Calculations on one impact of a neutral 50 eV Ar atom on β-phase Si3N4(0001) with F at 6.0 per nm² and NH at 6.0 per nm² (incidence normal to the surface, impact site 0.1 Å from the uppermost Si atom, passing 0.93 Å from F sitting 1.1 Å above the top and 0.10 Å from Si sitting 0.1 Å below the top, target at 0 K, depths relative to the host's topmost atom, positive down) with r2SCAN molecular dynamics (remark: one trajectory, not a mean) yield a kinetic energy of the slab (at 0.8 fs) of 0.00 eV, a kinetic energy of the slab (at 5 fs) of 0.00 eV, a kinetic energy of the slab (at 9.2 fs) of 0.03 eV, a kinetic energy of the slab (at 13.6 fs) of 1.53 eV, a kinetic energy of the slab (at 18.7 fs) of 12.81 eV and a kinetic energy of the slab (at 25 fs) of 19.57 eV.
With r2SCAN molecular dynamics, we obtain for one impact of a neutral 25 eV Kr atom on Si(100)-(2×1) with F-saturated dimers (1 F on each dimer Si) (normal incidence, impact parameter 1.31 Å to Si (2.5 Å below the top) and 0.63 Å to another Si (3.9 Å below the top), slab at 0 K, depths below the host's highest atom, negative above it) (remark: one trajectory, not a mean) a kinetic energy of the slab (at 636.2 fs) of 4.77 eV.